[DFT-r2SCAN] titanium disilicide (TiSi2) (Fddd), freestanding 1.24-nm-thick (010)-oriented thin film, with a the shortest axis and c the longest, 18 atomic layers, both faces Si-terminated and cut 0.72 Å above the next Ti layer, with 4.9 O atoms/nm² adsorbed in an ordered layer on the top face: O height above the topmost atom of the film = 0.80 Å, shortest O(ads)–Si interatomic distance = 1.66 Å, shortest O(ads)–Ti interatomic distance = 1.86 Å